First-principles data

When tetragonal Mn3NiCu2 [P42/mmc, No. 131] is calculated with DFT-r2SCAN, the bulk modulus is 123 GPa.
When cubic CsVN2 [Fd-3m, No. 227] is calculated with r2SCAN+rVV10, the bulk modulus is 119 GPa.
We ran DFT-r2SCAN on MnNiSi2 [P21] and found that its bulk modulus is 185 GPa.
When monoclinic P2SeS4 [C2, No. 5] is calculated with DFT-r2SCAN, the bulk modulus is 11 GPa.
When cubic PdPt7 [Fm-3m, No. 225] (non-spin-polarized) is calculated with DFT-r2SCAN, the bulk modulus is 263 GPa.
We ran DFT-r2SCAN on tetragonal Mn4Rh2Cu2N [I4/mmm, No. 139] and found that its bulk modulus is 156 GPa.
We ran r2SCAN+rVV10 on Tl5Te2Cl [I4/mcm] and found that its bulk modulus is 26 GPa.
When YNiSn [Pnma] is calculated with DFT-r2SCAN, the bulk modulus is 97 GPa.
We ran r2SCAN+rVV10 on cubic CrPoI [F-43m, No. 216] and found that its bulk modulus is 27 GPa.
When Cu2MnSnO4 [C2/m] is calculated with r2SCAN+U, the bulk modulus is 127 GPa.
We ran DFT-r2SCAN on orthorhombic LiNi8Si2 [Immm, No. 71] and found that its bulk modulus is 186 GPa.
When tetragonal TiGeO4 [I41/a, No. 88] is calculated with DFT-r2SCAN, the bulk modulus is 210 GPa.
When cubic TeO3 [Fd-3m, No. 227] is calculated with DFT-r2SCAN, the bulk modulus is 127 GPa.
When PdVSe4 [P-3m1] is calculated with DFT-PBEsol, the bulk modulus is 51 GPa.
We ran DFT-r2SCAN on NaAgBiSnO6 [C2] and found that its bulk modulus is 64 GPa.
In the lab, Cr2SiO4 (Fddd) shows a bulk modulus of 95 GPa. We ran r2SCAN+U on tetragonal Cr2SiO4 [I-42m, No. 121] and found that its bulk modulus is 108 GPa.
When monoclinic Zr2Nb2C3 [C2/m, No. 12] is calculated with DFT-r2SCAN, the bulk modulus is 206 GPa.
When monoclinic Ti3OsIr [C2/m, No. 12] is calculated with DFT-r2SCAN, the bulk modulus is 220 GPa.
We ran DFT-r2SCAN on LiTlGe7 [P-43m] and found that its bulk modulus is 56 GPa.
We ran DFT-r2SCAN on rhombohedral NaSmS2 [R-3m, No. 166] and found that its bulk modulus is 47 GPa.
When orthorhombic TlCu3Ti2S5 [Cmcm, No. 63] is calculated with DFT-r2SCAN, the bulk modulus is 75 GPa.
We ran r2SCAN+U+rVV10 on Cu4PtO5 [C2/m] and found that its bulk modulus is 151 GPa.
We ran DFT-r2SCAN on monoclinic Ag5H2F12 [P21/c, No. 14] and found that its bulk modulus is 46 GPa.
When tetragonal Li2CaF4 [I422, No. 97] is calculated with r2SCAN+rVV10, the bulk modulus is 72 GPa.